We ran HSE on Cu$_{3}$PS$_{2}$Se$_{2}$ in Pmn2$_{1}$ and found that its calculated minimum direct band gap is 1.58 eV and its bandgap calculated with spin–orbit coupling (SOC) is 1.56 eV.
When Sc2SnO5 in C2/c is calculated with HSE, the calculated minimum direct band gap is 5.12 eV, the bandgap calculated with spin–orbit coupling (SOC) is 5.12 eV, the volumetric mass density is 4.51 g/cm3 and the energy relative to competing phases is 26 meV atom⁻¹.
We ran HSE on Ca$_{2}$Ga$_{2}$O$_{5}$ in Ima2 and found that its calculated minimum direct band gap is 4.03 eV, its bandgap calculated with spin–orbit coupling (SOC) is 4.03 eV, its volumetric mass density is 4.57 g/cm3 and its energy relative to competing phases is 24 meV atom⁻¹.
We ran HSE on Ge$_{3}$SeTe$_{2}$ in P-3m1 and found that its calculated minimum direct band gap is 0.45 eV and its bandgap calculated with spin–orbit coupling (SOC) is 0.30 eV.
When mercury(II) iodide nitrate in Pnma is calculated with HSE, the calculated minimum direct band gap is 3.69 eV.
When Ba$_{3}$O$_{7}$Ti$_{2}$ in I4/mmm (spin polarization neglected) is calculated with r²SCAN, the calculated minimum direct band gap is 2.36 eV.
We ran r²SCAN+U on bismuth nickelate in P-1 and found that its calculated minimum direct band gap is 1.10 eV.
We ran HSE on ordered Ga$_{0.2}$Al$_{0.8}$Sb in R3m and found that its calculated minimum direct band gap is 1.33 eV and its bandgap calculated with spin–orbit coupling (SOC) is 1.12 eV. In the lab, Ga0.2Al0.8Sb (alloy, F-43m) shows a band gap of 1.49 eV (300 K, cast ingot, p-type 8.6e17 to 2.8e18 cm-3, optical).
When CuSe$_{3}$TlZr in Cmcm is calculated with HSE, the calculated minimum direct band gap is 1.09 eV.
When BaO$_{2}$Pb in C2/c is calculated with HSE, the calculated minimum direct band gap is 2.65 eV.
We ran HSE on zirconium nitride fluoride in P2$_{1}$/c and found that its calculated minimum direct band gap is 3.75 eV and its bandgap calculated with spin–orbit coupling (SOC) is 3.29 eV.
We ran HSE on AgNO3 in R3c and found that its calculated minimum direct band gap is 3.74 eV and its bandgap calculated with spin–orbit coupling (SOC) is 3.51 eV.
We ran HSE on barium tetragermanate in C2 and found that its calculated minimum direct band gap is 4.89 eV, its bandgap calculated with spin–orbit coupling (SOC) is 4.89 eV, its volumetric mass density is 5.19 g/cm3 and its energy relative to competing phases is 26 meV atom⁻¹. When BaGe4O9 (hexagonal) is measured, the density is 5.09 g/cm³.
We ran HSE on schiavinatoite (BNbO$_{4}$) and found that its calculated minimum direct band gap is 4.31 eV and its bandgap calculated with spin–orbit coupling (SOC) is 4.28 eV.
When magnesium metavanadate in C2/m is calculated with HSE, the calculated minimum direct band gap is 4.46 eV, the volumetric mass density is 3.10 g/cm3 and the energy relative to competing phases is 22 meV atom⁻¹.
When Ag$_{2}$GeHgSeTe$_{3}$ in Cm is calculated with HSE06+D3, the calculated minimum direct band gap is 0.61 eV, the bandgap calculated with spin–orbit coupling (SOC) is 0.41 eV, the volumetric mass density is 6.82 g/cm3 and the energy relative to competing phases is 44 meV atom⁻¹.